Calculated properties

GGA-PBEsol gives KHBr<sub>2</sub> (I4/mcm, #140) (shear strain of +3% between the [001] and [100] directions) a calculated band gap of 4.4 eV. SevenNet-0 (machine-learned potential) gives Ti<sub>2</sub>CoCuAl<sub>4</sub> (R-3m, #166) a formation energy per atom of -0.3 eV per atom. MACE-MPA-0 (machine-learned potential) gives Sb<sub>3</sub>Te<sub>3</sub>O (P6<sub>3</sub>/m, #176) (remark: without LO-TO splitting) a highest-frequency Γ mode without LO–TO splitting of 334 cm-1. GGA-PBEsol predicts that Cr<sub>5</sub>Fe (Cmmm, #65) (remark: without LO-TO splitting) has a highest-frequency Γ mode without LO–TO splitting of 324 cm-1. PET-OMat-S (machine-learned potential) predicts that SrLi<sub>2</sub>Pt (Cmcm, #63) has an atomic volume of 23 Å³/atom. RS-DDH predicts that Rb2LaBiSe4 (P2/m) (at 1 GPa) has a calculated band gap of 2.6 eV. r²SCAN predicts that RbYIn2Cl6 (R3) (remark: doubtful: it relaxed to a cell whose proportions differ from the given one's by over 8%) has a direction-averaged hole mass m<sub>h</sub> (harmonic mean) of 7.413 m₀. LDA gives CuPtAgAl (F-43m, #216) a N(E) within ~0.2 eV of E<sub>F</sub> of 0.312 states/eV per atom and a mean carrier speed at the Fermi energy of 10.85 10⁵ m/s. GGA-PBEsol predicts that Sr<sub>4</sub>TiCoO<sub>8</sub> (Cmmm, #65) (P = 12 GPa) has a N(E) within ~0.4 eV of E<sub>F</sub> of 0.320 states/eV per atom, a near-E<sub>F</sub> spin polarization of -69.50 % and a largest atomic spin magnetic moment of 0.677 μ_B. r2SCAN+D4 predicts that C<sub>16</sub>H<sub>10</sub>HgN<sub>4</sub>S<sub>4</sub> (C2, #5) (P = 1 GPa) has a calculated E<sub>g</sub> (direct) of 2.606 eV. GGA-PBEsol gives Na2ScInCl6 (R3) (R3 order with 38% unlike pairs) a formation energy per atom of -1.8 eV per atom. LDA gives C<sub>7</sub>H<sub>4</sub>I<sub>2</sub>O (P2<sub>1</sub>, #4) a direction-averaged hole mass m<sub>h</sub> (harmonic mean) of 1.282 m₀.